Task: estimate the DFT (r2SCAN) result for YSc₅In₄ (space group P4/mmm).
Answer: number of electrons in occupied 5p states per In atom 2.5 and barycentre of the filled part of the In 5p band referenced to the Fermi energy -2.53 eV